Simulation summary

r²SCAN shifted to the HSE06 gap predicts that rhombohedral F6OsRa [R-3m] has a calculated onset above band gap of 0.08 eV, an onset of direct absorption at 10 per μm of 6.72 eV, a direct absorption at 589 nm of 0.00 per μm and an efficiency of an ideal solar cell 0.5 μm thick by direct absorption of 4.1 %. DFT-HSE06 predicts that Sr2CrMoO6 [C2/m] has a sizes of the largest moments within atomic spheres (Cr) of 2.36 μB and a sizes of the largest moments within atomic spheres (Mo) of 0.49 μB. r²SCAN+rVV10 gives orthorhombic BaBiPdSn [Cmcm] a plasma frequency of 3.85 eV, a rms Fermi velocity of 6.61 ×10⁵ m/s, a resistivity times mean free path of 23.1 ×10⁻¹⁶ Ω m², a lowest plasma frequency of 2.71 eV, a highest plasma frequency of 4.41 eV and a resistivity times mean free path along best axis of 18.3 ×10⁻¹⁶ Ω m². DFT-HSE06 gives orthorhombic InS5Sr2Y [Cmc2_1] a calculated band gap of 2.83 eV. DFT-HSE06 gives CaPtH6 [R-3m] a calculated band gap of 3.19 eV. DFT-r2SCAN predicts that monoclinic AlInLa2O6 [P2_1/c] has a mean Bader basin volume (La) of 17.6 Å³, a mean Bader basin volume (In) of 10.8 Å³, a mean Bader basin volume (Al) of 3.2 Å³ and a mean Bader basin volume (O) of 12.6 Å³. DFT-r2SCAN predicts that trigonal Am6CdS14Si2 [P3] has a magnetisation of 0.83 T and a spin polarisation at Fermi level of 100 %. DFT-r2SCAN gives cubic AlCrTa6 [Pm-3] a states at Fermi level with spin-orbit coupling of 0.74 per eV per atom and a cohesive energy with spin-orbit coupling of 6.59 eV/atom. r²SCAN+rVV10 predicts that C6H16CoN10O8 [P-1] has a bulk over shear modulus of 1.89, a longitudinal sound speed of 4.81 km/s, a transverse sound speed of 2.68 km/s, a mean sound speed of 2.98 km/s, a Debye temperature of 439 K and a minimum lattice thermal conductivity of 1.4 W/(m K). DFT-r2SCAN gives rhombohedral Mg4Pt5Sb4 [R3m] a mean Bader charge (Mg) of 1.64 e, a mean Bader charge (Pt) of -1.49 e and a mean Bader charge (Sb) of 0.23 e. DFT-r2SCAN gives cubic Cu6GdNaO8 [Pm-3] an electron density of states mass of 2.0 m_e, an effective density of conduction states at 300 K of 6.9e+19 per cm³, a distance to the next conduction band of its spin of 0.41 eV, a hole mass of 2.2 m_e, a hole density of states mass of 6.0 m_e and an effective density of valence states at 300 K of 3.7e+20 per cm³. DFT-r2SCAN predicts that CaAl3 [Pmmn] has a mean Bader charge (Ca) of 1.30 e and a mean Bader charge (Al) of -0.43 e.